DFT results

Formula  Symmetry  Case  Method  Remark  Result
TaN  Fm-3m  on the lattice of VN  r2SCAN  -  D(E) averaged from about 0.2 eV below to about 0.2 eV above E_F 0.297 states/eV per atom; mean Fermi velocity ⟨v_F⟩ 12.52 10⁵ m/s
rhombohedral Sb  R-3m  +2% uniaxial strain along [11-20]  r2SCAN  doubtful: the average over energy may be far from the value at the Fermi level itself, and can even change the other way  D(E) averaged from about 0.2 eV below to about 0.2 eV above E_F 0.056 states/eV per atom